Formula  System  Functional  Remark  Result
Cl-covered Si(001)-2×1  reaction H2(g) + Cl* → H* + HCl(g) (exchange with a surface group; the two bonds swap partners) at a surface Ge atom next to Ge, 2.36 nm² cell  r²SCAN+rVV10  -  length of the new H-Ge bond in the product 1.53 Å
otherwise unpassivated Ge(001)-(2×1)  reaction GeH3* → GeH2* + H* (decomposition of an adsorbed fragment; the group's H moves to a surface Ge atom that is bonded to its site, and its Ge atom bonds to a surface Ge atom that is bonded to its site) at neighbouring atoms of two dimers in one row (Ge-GeH3 and Ge-H), surface supercell of 2.56 nm²  r²SCAN+rVV10  a state with two lone dangling bonds may have a lower, spin-polarized form  length of the new H-Ge bond in the product 1.55 Å; length of the new Ge-Ge bond in the product 2.43 Å